Computed values

| crystal | symmetry | functional | shear modulus G [GPa] | modulus of elasticity [GPa] | Poisson's ratio | theoretical density [g/cm3] | bulk modulus B [GPa] | universal elastic anisotropy (AU) |
|---|---|---|---|---|---|---|---|---|
| CuF6Sn | C2/c | DFT-r2SCAN | 26.1 | 64.8 | 0.24 | 4.81 | 38.2 | 0.71 |
| In2PdSc6 | P-62m | DFT-r2SCAN | 37.2 | 95.4 | 0.28 | 4.91 | 72.9 | 0.22 |